formula; space group; theory; remark; result
Pb2SnZnS4; Pm; MS2; -; effective mass of electrons 0.52 m0
K2OsO2BrCl3; Fmm2; MS0; doubtful: the cell and its end members may not have kept one structure; mixing energy relative to K2OsO2Cl4 and K2OsO2Br4 in the I4/mmm structure 2.917 meV atom⁻¹
ordered KBa0.5Sr0.5I3; R3; DD-RSH-CAM; -; theoretical electronic band gap 6.58 eV
Ta2Ru; P-3m1; TPSS; -; electronic DOS in a window of about ±0.2 eV centered on the Fermi energy 0.395 states/eV per atom